First-principles data

We ran r²SCAN molecular dynamics on the recoil ejection of Al from the surface of uncovered AlN(101̄0) substrate (0.93 nm² cell at 0 K, Al with 3 Al-N bonds to the surface lying 0.21 Å below the highest atom, kick at 50° from the outward normal and a random open azimuth) (remark: not checked against measurements; it probably has to squeeze past another atom; a weaker kick sends it skimming sideways, and might free it in the end) and found that its threshold recoil energy is 22.2 eV and its ratio of the threshold recoil energy to the frozen-atom removal energy is 1.89.
When the recoil ejection of OH from the surface of GaN (101̄0) bearing one OH on every topmost Ga atom and one H on every topmost N atom (whole OH group kicked along the outward surface normal, 1 O–Ga bond to the surface, group's O atom 0.48 Å below the topmost atom, 0.99 nm² cell, 0 K) is calculated with r²SCAN molecular dynamics (remark: not checked against measurements; the threshold for a recoil of one of its atoms alone could be quite different), the threshold recoil energy is 5.12 eV and the ratio of the threshold recoil energy to the frozen-atom removal energy is 1.04.
When the recoil ejection of MoF from the surface of (110)-oriented molybdenum with 4.8 × 10¹⁴ fluorine atoms/cm² added to its bare surface (outward kick normal to the surface on all of MoF including shared ligands, 10 Mo-Mo, 1 Mo-F, 2 F-Mo bonds to the surface, Mo 1.37 Å below the highest atom, A = 0.84 nm², T = 0 K) is calculated with r²SCAN molecular dynamics (remark: this method missed its lab check on differences between elements' cohesive energies; it probably has to squeeze past another atom; the threshold for a recoil of one of its atoms alone could be quite different), the threshold recoil energy is 9.55 eV and the ratio of the threshold recoil energy to the frozen-atom removal energy is 1.12.
We ran r²SCAN molecular dynamics on the recoil ejection of H from the surface of HBr-modified Si(100) (1.7 HBr nm⁻² added to the bare p(2×2) buckled-dimer surface) (primary knock-on atom H, 0.64 Å deeper than the outermost atom, 1 H–Si bond to the slab, directed along the normal toward vacuum, 1.18 nm² cell, 0 K) (remark: this method missed its lab check on differences between elements' cohesive energies) and found that its threshold recoil energy is 3.60 eV and its ratio of the threshold recoil energy to the frozen-atom removal energy is 1.03.
When the recoil ejection of Cl from the surface of monolayer of MoS2, then modified (added Cl: 2.9 per nm²) (kick along the outward normal to the Cl atom, which has 2 Cl-Mo bonds to the surface and lies 4.29 Å below the highest atom, 1.40 nm² cell at 0 K) is calculated with r²SCAN molecular dynamics (remark: not checked against measurements; it passes close to another atom), the threshold recoil energy is 4.66 eV and the ratio of the threshold recoil energy to the frozen-atom removal energy is 1.34.
We ran r²SCAN molecular dynamics on the recoil ejection of Br from the surface of amorphous HfO₂ (6.7 OH per nm²) after substitution of Br for OH at 0.8 per nm² (1.19 nm² slab at 0 K, outermost Br launched along the outward normal, 1 bond to substrate Hf) (remark: not checked against measurements; it probably comes clear as an ion, and the cost of making it neutral is counted; a learned potential made the glass) and found that its threshold recoil energy is 5.69 eV and its ratio of the threshold recoil energy to the frozen-atom removal energy is 1.08.